Simulation summary

We ran r2SCAN on a pair made of the hydrogen interstitial and the hydrogen interstitial (H_{i}–H_{i}) in GaN (charge 0, C3v symmetry, local vibrational mode: the highest of 3, mainly a stretch of H-H) and found that its share of the mode's kinetic energy (on the other of the defect's two H) is 0.51, its share of the mode's kinetic energy (on one of the defect's two H) is 0.49 and its angle of the motion from the c axis (for the other of the defect's two H) is 0 degrees.

When a pair made of germanium substituting for aluminum and carbon substituting for oxygen (Ge_{Al}–C_{O}) in sapphire (Al2O3) (charge -1, C1 symmetry, local vibrational mode: the 2nd highest of 2) is calculated with r2SCAN, the share of the mode's kinetic energy (on the defect's C) is 0.77, the share of the mode's kinetic energy (on an Al 1.86 Å from the defect's C) is 0.05, the share of the mode's kinetic energy (on an Al 1.92 Å from the defect's C) is 0.04 and the angle of the motion from the c axis (for the defect's C) is 82 degrees.

When interstitial C next to interstitial O in 4H-SiC in P63mc (4H polytype, charge +2, Cs symmetry, local vibrational mode: the 5th highest of 6 found about its light atoms, mostly of atoms other than the defect's C and O, in a phonon gap) is calculated with r2SCAN (remark: further local modes may be missing), the share of the mode's kinetic energy (on a C 1.39 Å from the defect's C) is 0.38, the share of the mode's kinetic energy (on a nearby Si) is 0.08, the share of the mode's kinetic energy (on a nearby C) is 0.07, the share of the mode's kinetic energy (on a C 1.43 Å from the defect's C) is 0.06 and the share of the mode's kinetic energy (on a Si 1.74 Å from the defect's O) is 0.03.

When Al on Si's site next to C on Si's site in diamond cubic Si in Fd-3m (charge -1, C3v symmetry, local vibrational mode: the highest of 2, 2-fold degenerate) is calculated with r2SCAN, the share of the mode's kinetic energy (on the defect's C) is 0.81, the share of the mode's kinetic energy (on a Si 1.97 Å from the defect's C, the highest in share of 3 such) is 0.06, the share of the mode's kinetic energy (on a Si 1.97 Å from the defect's C, the 2nd highest in share of 3 such) is 0.06 and the share of the mode's kinetic energy (on a Si 1.97 Å from the defect's C, the 3rd highest in share of 3 such) is 0.06.

When a pair made of the copper interstitial and carbon substituting for oxygen (Cu_{i}–C_{O}) in baddeleyite-type HfO2 (charge -1, at a 4-fold site of O, C1 symmetry, local vibrational mode: the only one) is calculated with r2SCAN (remark: may lie within the host's longitudinal optical band), the share of the mode's kinetic energy (on the defect's C) is 0.85 and the share of the mode's kinetic energy (on a Cu 1.91 Å from the defect's C) is 0.02.

When C on N's site next to C on Si's site in β-Si3N4 in P63/m (charge -3, C1 symmetry, local vibrational mode: the 2nd highest of 2 found about its light atoms, in a phonon gap) is calculated with r2SCAN (remark: further local modes may be missing; may lie within the host's longitudinal optical band), the share of the mode's kinetic energy (on the other of the defect's two C) is 0.25, the share of the mode's kinetic energy (on a nearby N) is 0.12, the share of the mode's kinetic energy (on one of the defect's two C) is 0.11, the share of the mode's kinetic energy (on a Si 1.82 Å from the defect's C) is 0.11, the share of the mode's kinetic energy (on an N 1.46 Å from the defect's C) is 0.09 and the share of the mode's kinetic energy (on a nearby Si) is 0.07.

We ran r2SCAN on the nitrogen interstitial (N_{i}) in InGaZnO4 in P2/m, monoclinic (Ga and Zn ordered in rows, charge 0, C1 but nearly Cs symmetry, local vibrational mode: the highest of 2, mainly a stretch of O-N) and found that its share of the mode's kinetic energy (on the defect's N) is 0.52 and its share of the mode's kinetic energy (on an O 1.35 Å from the defect's N) is 0.48.

When interstitial N in bixbyite In2O3 in Ia-3 (charge +3, C2 symmetry, local vibrational mode: the 2nd highest of 3, an asymmetric O-N-O stretch) is calculated with r2SCAN, the share of the mode's kinetic energy (on the defect's N) is 0.62, the share of the mode's kinetic energy (on an O 1.27 Å from the defect's N, the higher in share of 2 such) is 0.19, the share of the mode's kinetic energy (on an O 1.27 Å from the defect's N, the lower in share of 2 such) is 0.18 and the angle of the motion from a ⟨110⟩ direction (for the defect's N) is 15 degrees.